Crystal; Symmetry; Method; Result
PrAcS3; Pnma; r2SCAN+rVV10; "nearest neighbours (Pr–S) 2.88 Å; nearest neighbours (Ac–S) 2.96 Å"
CsNb4Cl11; Pmma; r2SCAN; "nearest neighbours (Nb–Cl) 2.42 Å; nearest neighbours (Cs–Cl) 3.59 Å"
GeIrTe; P2_1/c; r2SCAN; "nearest neighbours (Ge–Ir) 2.44 Å; nearest neighbours (Ir–Te) 2.68 Å"
Hf6RhBi2; P-62m; r2SCAN; "nearest neighbours (Hf–Rh) 2.65 Å; nearest neighbours (Hf–Bi) 3.03 Å"
NiIr3; I4/mmm; r2SCAN; "nearest neighbours (Ir–Ir) 2.66 Å; nearest neighbours (Ni–Ir) 2.66 Å"
Zr2Fe12As7; Pm; r2SCAN; "nearest neighbours (Fe–As) 2.32 Å; nearest neighbours (Zr–As) 2.74 Å"
ScPd8Cu2; C2/m; r2SCAN; "nearest neighbours (Pd–Cu) 2.63 Å; nearest neighbours (Sc–Pd) 2.72 Å"
ZrTi5Zn4; P4/mmm; r2SCAN; "nearest neighbours (Ti–Zn) 2.70 Å; nearest neighbours (Zr–Ti) 3.02 Å"
TlBaPuCl6; Cc; r2SCAN+U; "nearest neighbours (Pu–Cl) 2.73 Å; nearest neighbours (Ba–Cl) 3.07 Å; nearest neighbours (Tl–Cl) 3.22 Å"
Bi2PdZrO6; C2; r2SCAN; "nearest neighbours (Pd–O) 2.01 Å; nearest neighbours (Zr–O) 2.07 Å; nearest neighbours (Bi–O) 2.21 Å"
Ba2NpF8; C2/m; r2SCAN; "nearest neighbours (Np–F) 2.17 Å; nearest neighbours (Ba–F) 2.62 Å"
Na2Tl7; P-31m; r2SCAN; "nearest neighbours (Na–Tl) 3.38 Å; nearest neighbours (Tl–Tl) 3.38 Å"
Mn6TaO12; R-3; r2SCAN+U; "nearest neighbours (Mn–O) 1.89 Å; nearest neighbours (Ta–O) 1.92 Å"
Zr2Se; C2/m; r2SCAN; nearest neighbours (Zr–Se) 2.76 Å
Cu2InTe3; Cc; r2SCAN+rVV10; "nearest neighbours (Cu–Te) 2.54 Å; nearest neighbours (In–Te) 2.79 Å"
CsHo3Te5; Pnma; r2SCAN+rVV10; "nearest neighbours (Ho–Te) 2.99 Å; nearest neighbours (Cs–Te) 3.84 Å"
Tb11Ni4In9; Cmmm; r2SCAN; "nearest neighbours (Tb–Ni) 2.74 Å; nearest neighbours (Ni–In) 2.94 Å; nearest neighbours (Tb–In) 3.14 Å"
Rb2BaHg2Se4; C2/m; r2SCAN+rVV10; "nearest neighbours (Hg–Se) 2.58 Å; nearest neighbours (Ba–Se) 3.23 Å; nearest neighbours (Rb–Se) 3.50 Å"
V2MoCr; P4/mmm; r2SCAN; "nearest neighbours (V–Cr) 2.59 Å; nearest neighbours (V–Mo) 2.62 Å"
Sr2Cr2O7; C2/m; r2SCAN+U; "nearest neighbours (Cr–O) 1.67 Å; nearest neighbours (Sr–O) 2.49 Å"
Ni12Zn3Al; P4/mmm; r2SCAN; "nearest neighbours (Ni–Al) 2.49 Å; nearest neighbours (Ni–Ni) 2.49 Å; nearest neighbours (Ni–Zn) 2.50 Å"
NiPtCu6; P4/mmm; r2SCAN; "nearest neighbours (Cu–Cu) 2.50 Å; nearest neighbours (Ni–Cu) 2.50 Å; nearest neighbours (Pt–Cu) 2.57 Å"
Ba4As; Cm; r2SCAN+rVV10; nearest neighbours (Ba–As) 3.35 Å
Tl2NdPmSe4; P2/m; r2SCAN+rVV10; "nearest neighbours (Pm–Se) 2.94 Å; nearest neighbours (Nd–Se) 2.96 Å; nearest neighbours (Tl–Se) 3.30 Å"